Calculated properties

Q: What does r²SCAN give for HfFe6Sn6 (P6/mmm, No. 191)?
A: The volume per atom is 17.0 Å^3/atom.

Q: What does r²SCAN give for Li2NiPt3 (P-62m, No. 189)?
A: The volume per atom is 13.6 Å^3/atom.

Task: estimate the PBEsol result for KCaLa(O2)F4 (Cm).
Answer: volume per atom 16.1 Å^3/atom

Task: estimate the r²SCAN result for Sc3P2S (P-3m1, No. 164).
Answer: volume per atom 18.5 Å^3/atom